Simulation summary

Q: What does GGA-PBEsol give for antimony substituting for tungsten in Ba3W2O9 (space group R-3c, No. 167) (sublattice concentration 1/4)?
A: The total magnetic moment per cell is 0.984 μ_B and the highest spin moment of any atom is 0.105 μ_B.

Q: What does r²SCAN+rVV10 give for Te substituting for Br in KIBr2 (space group R-3m) (1 in 14)?
A: The total magnetic moment per cell is 1 μ_B and the highest spin moment of any atom is 0.420 μ_B.

Q: What does LDA+U give for Fe substituting for Te (6-fold site) in Te4O9 (space group R-3) (1 in 8) (remark: doubtful: the moment doesn't fit the electron count, so bands are partly filled on this k-mesh)?
A: The total magnetic moment per cell is 2.542 μ_B and the highest spin moment of any atom is 3.032 μ_B.

Q: What does GGA-PBEsol give for a neutral native sodium interstitial in KNaTeBr6 (space group P312, No. 149) (periodic cell with 27 atoms)?
A: The total magnetic moment per cell is 1 μ_B and the highest spin moment of any atom is 0.129 μ_B.

Q: What does MGGAC give for molybdenum substituting for iron in rhombohedral BiFeO3 (sublattice concentration 1/6)?
A: The total magnetic moment per cell is 2 μ_B and the highest spin moment of any atom is 4.069 μ_B.

Q: What does r²SCAN give for a neutral Se vacancy (7-fold site) in Na6CoSe4 (space group P63mc) (44-atom cell) (remark: doubtful: the moment doesn't fit the electron count, so bands are partly filled on this k-mesh)?
A: The total magnetic moment per cell is 11.56 μ_B and the highest spin moment of any atom is 2.407 μ_B.

Q: What does r²SCAN give for bismuth substituting for barium (site 3 of 3) in 6H-Ba4Ta2O9 (space group P63/m, No. 176) (sublattice concentration 1/8)?
A: The total magnetic moment per cell is 1 μ_B and the highest spin moment of any atom is 0.406 μ_B.

Q: What does LDA give for arsenic substituting for oxygen (next to 1 Bi and 2 Mg) in MgBi2O4 (space group C2/m, No. 12) (sublattice concentration 1/16)?
A: The total magnetic moment per cell is 1 μ_B and the highest spin moment of any atom is 0.697 μ_B.

Task: estimate the r²SCAN result for a neutral missing oxygen atom in RaFeTeO6 (space group P312, No. 149) (periodic cell with 27 atoms).
Answer: total magnetic moment per cell 8 μ_B and highest spin moment of any atom 3.032 μ_B

Q: What does r²SCAN+D3(BJ) give for a neutral missing zinc atom (site 1 of 2) in MgCd2ZnO4 (space group Cm, No. 8) (periodic cell with 32 atoms)?
A: The total magnetic moment per cell is 1.999 μ_B and the highest spin moment of any atom is 0.623 μ_B.

Q: What does N12 give for Hg substituting for Na (site 3 of 3) in Na3InCl6 (space group R3) (1 in 9) (remark: doubtful: the moment doesn't fit the electron count, so bands are partly filled on this k-mesh)?
A: The total magnetic moment per cell is 0.778 μ_B and the highest spin moment of any atom is 0.315 μ_B.

Task: estimate the r²SCAN+rVV10 result for P substituting for O (site 2 of 3) in SO3 (space group P21/c) (1 in 24).
Answer: total magnetic moment per cell 1 μ_B and highest spin moment of any atom 0.355 μ_B

Task: estimate the r²SCAN result for chromium substituting for titanium in tetragonal PbTiO3 (sublattice concentration 1/8).
Answer: total magnetic moment per cell 2 μ_B

Q: What does r²SCAN give for neutral lead on the ruthenium site in PbRu2O6 (space group P-31m, No. 162) (periodic cell with 27 atoms) (remark: doubtful: the moment doesn't fit the electron count, so bands are partly filled on this k-mesh)?
A: The total magnetic moment per cell is 2.144 μ_B and the highest spin moment of any atom is 1.460 μ_B.

Task: estimate the PBEsol0 result for radium substituting for rubidium in RbCuO (space group I4/mmm, No. 139) (sublattice concentration 1/12) (remark: doubtful).
Answer: total magnetic moment per cell 0.250 μ_B and highest spin moment of any atom 0.010 μ_B

Q: What does r²SCAN+D3(BJ) give for bismuth substituting for vanadium in SrVO3 (space group P21/m, No. 11) (sublattice concentration 1/6)?
A: The total magnetic moment per cell is 4 μ_B and the highest spin moment of any atom is 0.763 μ_B.

Task: estimate the r²SCAN result for germanium substituting for nickel (next to 4 Mn, 4 Ni and 4 Pt) in Mn2FePt3Ni6 (space group P4/mmm, No. 123) (sublattice concentration 1/24) (remark: doubtful).
Answer: total magnetic moment per cell 62.18 μ_B

Task: estimate the mBEEF result for lead substituting for aluminum in sodalite-type Cd4Al6O12Te (sublattice concentration 1/12).
Answer: total magnetic moment per cell 0.999 μ_B and highest spin moment of any atom 0.211 μ_B

Q: What does TM give for Ag substituting for Mn in SrCaMnSe3 (space group Cmcm) (1 in 6) (remark: not the ground state)?
A: The total magnetic moment per cell is 24 μ_B and the highest spin moment of any atom is 4.138 μ_B.

Q: What does GGA-PBEsol give for bismuth substituting for calcium in CaWO4 (space group I41/a, No. 88) (sublattice concentration 1/8)?
A: The total magnetic moment per cell is 1 μ_B and the highest spin moment of any atom is 0.137 μ_B.

Q: What does GGA-PBEsol give for a neutral missing cobalt atom in CaCoC2O6 (space group R-3, No. 148) (periodic cell with 40 atoms)?
A: The total magnetic moment per cell is 7 μ_B and the highest spin moment of any atom is 2.758 μ_B.

Task: estimate the LDA result for germanium substituting for tantalum in rhombohedral Ba2BiTaO6 (sublattice concentration 1/4) (remark: doubtful).
Answer: total magnetic moment per cell 0.964 μ_B

Q: What does MVS give for tellurium substituting for iodine in SrAcO2I (space group I4mm, No. 107) (sublattice concentration 1/5)?
A: The total magnetic moment per cell is 1.002 μ_B and the highest spin moment of any atom is 0.403 μ_B.

Q: What does r²SCAN give for Sn substituting for W in BaWO4 (space group C2/c) (1 in 4)?
A: The total magnetic moment per cell is 2 μ_B and the highest spin moment of any atom is 0.720 μ_B.

Q: What does r²SCAN+D3(BJ) give for germanium substituting for indium (site 2 of 2) in In2GaAl3P6 (space group Pm, No. 6) (sublattice concentration 1/4) (remark: doubtful)?
A: The total magnetic moment per cell is 0.075 μ_B and the highest spin moment of any atom is 0.013 μ_B.

Task: estimate the GGA-PBEsol result for manganese substituting for copper in stannite-type Cu2HgSnTe4 (sublattice concentration 1/8) (remark: doubtful: the moment doesn't fit the electron count, so bands are partly filled on this k-mesh).
Answer: total magnetic moment per cell 4.75 μ_B and highest spin moment of any atom 3.878 μ_B

Q: What does GGA-PBEsol give for a neutral Ga vacancy (site 1 of 2) in Sc3Ga2Al3N8 (space group P3m1) (64-atom cell)?
A: The total magnetic moment per cell is 2.999 μ_B and the highest spin moment of any atom is 0.535 μ_B.

Q: What does GGA-PBEsol give for silicon substituting for bismuth in NiBiF5 (space group C2/c, No. 15) (sublattice concentration 1/4) (remark: not the ground state)?
A: The total magnetic moment per cell is 7 μ_B and the highest spin moment of any atom is 1.563 μ_B.

Q: What does GGA-PBEsol give for a neutral missing chlorine atom in TlO3Cl (space group R3m, No. 160) (periodic cell with 35 atoms)?
A: The total magnetic moment per cell is 0.999 μ_B.

Q: What does r²SCAN-L give for Au substituting for Ni in hcp Ni (space group P63/mmc) (1 in 36) (remark: doubtful)?
A: The total magnetic moment per cell is 22.59 μ_B.

Q: What does r²SCAN+D3(BJ)-ATM give for a neutral missing antimony atom (site 1 of 3) in ScSb3Se6 (space group Cm, No. 8) (periodic cell with 30 atoms) (remark: doubtful: the moment doesn't fit the electron count, so bands are partly filled on this k-mesh)?
A: The total magnetic moment per cell is 0.875 μ_B and the highest spin moment of any atom is 0.086 μ_B.

Q: What does r²SCAN give for iron substituting for silicon (site 1 of 3) in orthorhombic BaSi2 (sublattice concentration 1/32)?
A: The total magnetic moment per cell is 4 μ_B and the highest spin moment of any atom is 2.981 μ_B.